Simulation summary

cubic boron arsenide [F-43m], Se atom occupying an As lattice site (SeAs), q = +1; r2SCAN meta-GGA; off-center displacement of Se: 0.00 Å
4H-silicon carbide, Se atom occupying a C lattice site (SeC), polytype: 4H, site: C (hexagonal), charge: +2 e; r2SCAN meta-GGA; off-center displacement of Se: 0.01 Å